Computed values

| crystal | symmetry | theory | remark | maximum zone-center phonon frequency (no LO-TO splitting) [1/cm] |
|---|---|---|---|---|
| Pd₂Ga₃ | P6₃/mmc, hexagonal | PET-OMat-S (machine-learned potential) | without LO-TO splitting | 183 |
| Sc₂FeVO₆ | R3, rhombohedral | MACE-MPA-0 (machine-learned potential) | without LO-TO splitting | 543 |